DFT results

[r2SCAN+rVV10] a free-standing (101) film of 10 cation layers cut from polar orthorhombic (Pca21) Hf0.5Zr0.5O2, polar axis c, Hf and Zr in alternate planes, bare (remark: not checked against measurements): effective coordination number in cation layer 1 (counted from the polarization's positive face) = 5.2, effective coordination number in cation layer 2 (counted from the polarization's positive face) = 6.6, effective coordination number in cation layer 3 (counted from the polarization's positive face) = 6.6, effective coordination number in cation layer 4 (counted from the polarization's positive face) = 6.6, effective coordination number in cation layer 5 (counted from the polarization's positive face) = 6.6, effective coordination number in cation layer 6 (counted from the polarization's positive face) = 6.5